First-principles data

Task: estimate the rev-vdW-DF2 result for the sublimation Al2(C2H6NO)2(Et)4(s) → Al2(C2H6NO)2(Et)4(g) (C2H6NO has SMILES NCC[O-]) (crystalline molecular solid, P21/c symmetry, primitive-cell Z = 2) (remark: this method missed its lab check on differences between like compounds).
Answer: change in zero-point energy on sublimation -5.8 kJ/mol